{"compound": "unmodified copper (100)", "system": "ordered monolayer of the phosphonic acid C12H11O3P (R-PO(OH)2 → RPO3H* + ½ H2, R = biphenyl-4-yl), Γ = 4.51 molecules nm⁻², 2/cell", "method": "r²SCAN+rVV10 on rev-vdW-DF2 geometries", "remark": "this kind of calculation missed its lab check; such changes were mostly too negative", "coating-induced work function change [eV]": -1.82}
{"compound": "RP-type layered perovskite Sr3Sn2O7", "system": "stress-free, space group Cmc21, the ideal Ruddlesden-Popper cell's axes a ≤ b, single domain at 0 K and fixed strain", "method": "PBEsol", "remark": "not checked against measurements", "εr along b between E = −1 and +1 MV/cm": 17.7, "electric-field-induced polarisation at 1 MV/cm along the stiffer of +b and −b [μC/cm²]": 1.47, "charged energy density for a b-axis field of 1 MV/cm with the dielectrically stiffer polarity [J/cm³]": 0.73, "induced polarization ΔP at E = 1 MV/cm in the more polarizable sense of b [μC/cm²]": 1.49, "energy-storage density W at E = 1 MV/cm (E ∥ b, softer polarity) [J/cm³]": 0.74}
{"compound": "pair of neutral Sc and Hf atoms in vacuum", "system": "most stable electronic state found, E = 0 for the dissociated atoms", "method": "scalar-relativistic CCSD(T)", "remark": "not checked against measurements; lacks spin-orbit coupling, which matters here", "V(r = 2.2 Å) [eV]": -0.378}
{"compound": "gas-phase dissociative ionization e⁻ + Ti(iPr)Cl3 → TiCl3⁺ + iPr + 2 e⁻", "method": "ωB97M-V//ωB97X-D3(BJ)", "remark": "not checked against measurements", "thermochemical threshold at 0 K [eV]": 11.06}